compound & system & theory & dipole moment (0.35 Å apart) [D] & dipole moment (0.4 Å apart) [D] & dipole moment (0.45 Å apart) [D] & dipole moment (0.5 Å apart) [D] & dipole moment (0.6 Å apart) [D] & dipole moment (0.7 Å apart) [D] \\
\hline
isolated neutral In–I diatomic system & lowest electronic state found, positive when I carries the partial positive charge & scalar-relativistic r2SCAN & 0.04 & 0.25 & 1.30 & 2.08 & -0.24 & 0.94 \\